Calculated properties

Measurements on SrCl2 (cubic, Fm-3m) find a formation enthalpy of -828.9 kJ/mol (298 K).
Task: estimate the WC result for SrCl$_{2}$ (space group Pnma) (remark: doubtful: it includes the strain energy of another functional's geometry).
Answer: ΔE$_{f}$ -2.56 eV/atom

Task: estimate the MACE-MPA-0 (machine-learned potential) result for BaIn2O4 (space group Fd-3m).
Answer: aggregate compressional wave velocity V$_{P}$ 4.732 km/s, v$_{t}$ (polycrystal) 2.095 km/s and θ$_{D}$^el 274.0 K

Task: estimate the SOGGA result for Fr2CdH4 (space group I4/mmm) (on the lattice of Fr2MgH4).
Answer: calculated smallest direct gap 1.645 eV

Task: estimate the HSE06 hybrid DFT result for ordered TlO$_{3}$Br$_{0.5}$Cl$_{0.5}$ (space group R3m) (remark: doubtful: it includes the strain energy of another functional's geometry).
Answer: enthalpy of mixing ΔH$_{mix}$ from the R3m end members TlO$_{3}$Cl and TlO$_{3}$Br 3.220 meV atom⁻¹

Q: What does HSE06 hybrid DFT give for Ru$_{5}$CoW$_{2}$ (space group I4/mmm)?
A: The θ$_{D}$^el is 497.9 K.

Q: What does optB88-vdW give for Sn$_{2}$BaCs$_{2}$Te$_{4}$ (space group C2/m)?
A: The calculated band-gap energy is 0.62 eV.

Q: What does r2SCAN meta-GGA give for Y2FeZnC (space group P4/mmm)?
A: The density of electronic states g(E) within roughly 0.2 eV on either side of the Fermi level is 0.395 states/eV per atom.

Q: What does SevenNet-l3i5 (machine-learned potential) give for ErRbK$_{2}$I$_{6}$ (space group R3) (remark: without LO-TO splitting)?
A: The highest-frequency Γ mode without LO–TO splitting is 112 cm⁻¹.